DFT results

clean Cu(111), surface Cu atom (bonded to 9 Cu, and to Cl of the adsorbate; level with the adsorbate-free surface's top heavy atom; one of 3 alike) beside the adsorbed product of the step SiH2Cl2 → SiH2Cl* + Cl*, coverage = 1.14/nm2 by PBEsol ΔSCF on r²SCAN+rVV10 geometries (remark: its lab check passed, but had no case like this; the product may have lower forms) → Cu 2p3/2 XPS peak position on a Fermi-referenced binding-energy scale calibrated with one measured line 932.59 eV, copper 2p3/2 core-electron binding energy shift (ΔCEBE) from the same level in the substrate -0.22 eV